{"compound": "Y2GeI2", "space_group": "R-3m", "system": "2D sheet, 1-layer-thick film", "method": "MACE-MPA-0+D3(BJ) (machine-learned potential)", "cleavage energy E_cl [J m-2]": 0.32}
{"compound": "ordered In0.5Ga0.5Se", "space_group": "P3m1", "system": "2D sheet, 1-layer-thick film", "method": "DFT (LDA)", "cleavage energy E_cl [J m-2]": 0.16}